Calculated properties

Ni4SrP2 in P42/mnm | vdW-DF3-opt2 | density of states within about 0.4 eV of the Fermi level: 0.741 states/eV per atom